First-principles data

crystal, symmetry, system, method, remark, result
Ag at the (221)[1-10] Σ9 STGB of fcc Rh, -, "occupying Rh lattice sites, 4.62 solutes per nm²", r2SCAN + Landauer transport, this method missed its lab check on pure metals' clean boundaries; may not be converged, solute-induced increase in specific grain boundary resistance 0.15 fΩ m²; ASR (area-specific resistance) 0.554 fΩ m²; average probability of electron reflection 55.5 %; Landauer–Büttiker conductance per unit area 1.002 ×10¹⁵ S/m²
amorphous In-Ga-Zn oxide (In:Ga:Zn = 2:3:1), -, "In atom (bonded to 6 O; 2.56 Å from the defect) at an O vacancy holding two H (charge +2; as one H on metal and a hydroxyl; the missing O was bonded to 2 In and 1 Ga; nearest metals Ga at 1.8 Å, In at 2.1 Å, In at 2.5 Å, Ga at 2.9 Å and Zn at 3.1 Å)", r²SCAN, "such values missed their lab check, which had only other elements; a learned potential made the glass", ¹¹⁵In quadrupolar coupling constant C_Q -241 MHz; asymmetry ηQ of the quadrupole coupling tensor 0.25
clean silver (111) surface, -, "ordered monolayer of the amine C10H6F17N (R-NH2 → RNH2*, R = 1H,1H,2H,2H-perfluorodecyl), coverage 2.78 molecules nm⁻², 1 per surface cell", rev-vdW-DF2, this kind of calculation missed its lab check, "coating thickness t (highest atom of the surface before coating to highest atom of the monolayer, H ignored) 11.5 angstrom"
B1 magnesium oxide, -, "titanium replacing magnesium paired with a hydrogen interstitial, charge 0, C3v symmetry, local vibrational mode: the 2nd highest of 2, 2-fold degenerate", HSE06 at r2SCAN's lattice, -, harmonic wavenumber ν̃ 1571 cm⁻¹
anatase-phase TiO₂(001) with 4.7 monodentate OH per nm², -, "band of the torsion of OH bonded to Ti (mixed with the bend of OH bonded to Ti; the higher in wavenumber of 2 such; one mode per cell), 1.3 nm² surface cell", GGA-PBEsol, such values missed their lab check in r2SCAN+rVV10; the real surface's full reconstruction is left out, band position (harmonic approximation) 1110 cm⁻¹
near-interfacial H_i defect in an a-ZrO₂/a-Al₂O₃ stack, -, "amorphous ZrO₂ layer, 4.2 Å away from interface 2, bonded to 1 oxygen when the charge is +1 and to 2 zirconium when it is -2", HSE, "one site in one model; a metastable level; the H stays a proton, with its electrons on the stack's own atoms; this method missed its lab check; includes rebonding", "ε_vert(-1→0) − E_VBM(a-ZrO₂) 0.10 eV; structural relaxation energy after vertical charging, q = -1 to q = 0 2.45 eV; ΔQ between the relaxed geometries of charge states 0 and -1 10.5 amu^½ Å"
an O dangling bond (backed by two Hf) with Cl in place of the O near the interface of amorphous HfO2 on monolayer MoS2, -, 1.2 Å into the amorphous HfO2 from interface 2, r2SCAN+rVV10, one site in one model; shallow levels aren't counted, lowest-energy charge state throughout the monolayer MoS₂ gap 0.00 e
"hydroxylated monoclinic HfO2(-111), with 2.3 terminal OH and 2.3 bridging OH per nm²", -, "band of the Hf-O stretch of O bonded to Hf and Si (the higher in wavenumber of 2 such; one mode per cell) at the reacting site after the step O-H* + SiH3(NSi2H6) → O-SiH3* + disilazane, 1.3 nm² cell", r2SCAN+rVV10, such values missed their lab check in r2SCAN+rVV10; the product may have lower forms, band position (harmonic approximation) 616 cm⁻¹
bixbyite indium oxide, -, "magnesium replacing indium, 24d site, 6-fold O coordination, mean distance 2.19 Å", HSE, -, "closest magnesium–oxygen distance, charge state +1 2.07 angstrom; off-center distance of the Mg dopant, charge state +1 0.22 angstrom; closest magnesium–oxygen distance, charge state -1 2.09 angstrom; off-center distance of the Mg dopant, charge state -1 0.01 angstrom"
aqueous-phase reaction between HCl and Zr(OH)₃(OZrF₂(OH)) producing ZrF₂Cl(OH) and Zr(OH)₄, -, "non-ionized species at 1 mol·L⁻¹ in pure water, solvent not modeled explicitly", LC-ωPBE-D3(BJ)/SMD//B3LYP-D4, checked against only a few measurements, Gibbs free energy of reaction at 25 °C -17.4 kJ mol⁻¹
pristine GaN (10-10) facet, -, "Al atom (bonded to 3 Cl, and to 2 N and Ga of the surface) of intact adsorbed AlCl3, adsorbed at an areal density of 1.01/nm²", r2SCAN ΔSCF on r2SCAN+rVV10 geometries, "not checked against measurements; at best metastable, as a reacted form is lower", aluminum 2p3/2 core-electron binding energy shift (ΔCEBE) from Al bonded to 3 Cl in gaseous AlCl₃ -2.54 eV; initial-state Al 2p3/2 chemical shift referenced to Al bonded to 3 Cl atoms in the free AlCl₃ molecule -0.66 eV; screening contribution to the Al 2p3/2 binding energy shift with respect to Al bound to 3 Cl atoms in gaseous AlCl₃ -1.88 eV
Mo3Si, Pm-3n, B trapped at a vacancy of Si, r2SCAN+rVV10 on rescaled r2SCAN geometries, not checked against measurements, log10 of the vacancy concentration per host atom required to trap 50% of the B at 100 °C -74.1; log10 of the vacancy concentration per host atom required to trap 50% of the B at 400 °C -41.2; log10 of the vacancy concentration per host atom required to trap 50% of the B at 800 °C -25.9
H₂SO₄-induced splitting of In(OH)₂(H₂O)-PH₂ (InP model cluster) at its In–P bond under aqueous conditions, -, "1 M pre-complexed etchant, +3 explicit H2O, new metal-ligand bond forms first", ωB97M-V/C-PCM//B3LYP-D4, "this method missed its lab check; the metal has fewer neighbors than in many solids, so may react far more easily than its film; the metal may hold too few waters; ωB97M-V's barriers on metals are below measured ones", Gibbs free energy of activation ΔG‡ at 25 °C for the greatest climb from the reactants or any previously reached minimum (whether or not on the path) 97.5 kJ mol⁻¹; common logarithm of the transition-state theory (TST) rate per bond per second with 1 molar pre-associated etchant at 25 °C -4.3
TiC, Fm-3m, "Ga migration by the vacancy mechanism, on C's site, paired with a vacancy of C", optB86b-vdW on r2SCAN geometries, not checked against measurements; activation energies built on it missed their lab check, "migration barrier in all three dimensions 2.71 eV; highest saddle-point energy for solute jumps, relative to the most stable solute–vacancy pair 1.75 eV"
3C-gallium phosphide, -, "cadmium replacing gallium paired with a hydrogen interstitial, charge -1, spin 1/2, about C3v symmetry, nucleus: P with 3 Ga at 2.32 to 2.33 Å and 1 Cd at 2.50 Å, 5.6 Å from the atom with the most spin, mean of 3 alike", r2SCAN on HSE06 geometries, this charge is never the stable one, local spin population from Voronoi analysis 0.021 electrons
N₂H₄* → NH₂NH* + H* on ethylbenzene-precovered Ru(10-15) (1.8 molecules/nm²), -, "1.69 nm² cell, PhEt: ethylbenzene", rev-vdW-DF2, this method missed its lab check on clean surfaces' barriers, "intrinsic activation energy of the surface step, from the adsorbed reactant 0.62 eV; reverse barrier referenced to the products adsorbed separately 1.42 eV"
regular silicon-silicon bond near the interface of SiO₂ with (001) silicon (structural model 3), -, "1.6 Å into the Si from interface 1, total charge 0, reaction: Si-Si + H2S → Si-SH + H-Si", RPBE, one path at one site in one model; an end point may not be fully relaxed; the products have a lower arrangement; not checked against measurements, "final-state energy, EFS, with the bare neutral site and H₂S in the gas phase as the energy zero 2.72 eV"
"ZrO₂ (polar orthorhombic, No. 29) doped with Ca and Ta on 6.25% and 12.5% of the cation sites respectively", -, "stress-free, one Zr₂₆Ta₄Ca₂O₆₄ SQS, monodomain, 1 = long axis, 3 = polarization direction with fluorite as the nonpolar reference", r2SCAN+rVV10, -, "clamped-ion piezoelectric coefficient e33 0.62 C/m2; e33, ionic part -2.13 C/m2; elastic stiffness coefficient C33, clamped-ion contribution 429 GPa"
gas-phase reaction between RhH(CO)₄ and SiHCl yielding the insertion product Rh(SiH₂Cl)(CO)₄, -, -, transition-state theory with Eckart tunneling on ωB97M-V//ωB97X-D3(BJ), this method missed its lab check on rates; may be far slower at low pressure, log10 of the ratio of reaction rate to collision rate at 100 °C in the high-pressure limit -5.6; log10 of the ratio of reaction rate to collision rate at 200 °C in the high-pressure limit -5.4; log10 of the ratio of reaction rate to collision rate at 300 °C in the high-pressure limit -5.4; log10 of the ratio of reaction rate to collision rate at 400 °C in the high-pressure limit -5.3
rearranged OH-bearing amorphous Ta₂O₅ surface at an adsorbed HCl coverage of 3.1 nm⁻², -, 1.27 nm² supercell, r2SCAN+rVV10, from a provisional projection; one patch of a glass that a learned potential made; the starting surface has a lower form, arithmetic mean of the H-O ICOHP over added H atoms bonded to 1 O -8.68 eV; ICOBI-derived mean bond order of H–O bonds formed by added H having 1 O in the first coordination shell 0.69
aqueous cleavage of the Si-O bond of Si(OH)2-O in the ring Si(OH)2O(SiH2O)2 (a cluster model of strained SiO2) by HO2⁻ (keeping its O-O bond), -, "explicit solvation by 3 further H2O, 1 mol dm⁻³ etchant, by an associative mechanism", r2SCAN-D4/SMD//B3LYP-D4, this method missed its lab check, "ΔG‡(25 °C, largest rise from reactants or any earlier minimum) 53.8 kJ mol⁻¹; log₁₀(k_TST/s⁻¹) per bond (25 °C, [etchant] = 1 M) 3.4"
amorphous In-Zn oxide (In:Zn = 1:5), -, "O atom (bonded to 1 In and 3 Zn; 3.51 Å from the defect) at an O vacancy (charge +2; the missing O was bonded to 4 Zn; nearest metals Zn at 1.9 Å, Zn at 1.9 Å, Zn at 2.1 Å, Zn at 2.3 Å and Zn at 3.4 Å)", r²SCAN, such values missed their lab check; a learned potential made the glass; includes a lasting rearrangement of the glass, ¹⁷O C_Q -3.38 MHz; asymmetry ηQ of the quadrupole coupling tensor 0.67
amorphous InGaZnO₄ cooled from the melt at 270 K/ps, -, "In atom (with a share of the trapped electrons; neighbours O at 2.11, 2.11 and 2.19 Å; nearest metal Ga at 2.62 Å; 1.33 Å from the defect) at an O vacancy with one H 2.7 Å away (charge -1; as H on metal; the missing O was bonded to 1 In, 1 Ga and 1 Zn; the metals nearest to the vacant site are In at 1.3 Å, Ga at 1.6 Å, Zn at 2.7 Å, In at 3.1 Å and Ga at 3.4 Å)", r2SCAN ΔSCF, "not checked against measurements; a learned potential made the glass; metals trap two of the electrons, and in HSE06 such forms are almost never as stable as charge +1; without the cell's charged background, about 0.2 eV higher per unit of positive charge", "In 3d chemical shift in binding energy, referenced to the average of all In sites in the defect-free film -0.02 eV"
decomposition of adsorbed Al(CH₃)₃F to adsorbed Al(CH₃)₂F and adsorbed CH₃ on Al/Ru-terminated RuAl(110), -, -, harmonic transition-state theory on rev-vdW-DF2, this method missed its lab check on barriers, "log10 of the reverse rate constant in s⁻¹ at 300 °C, per site at unit coverages 3.5"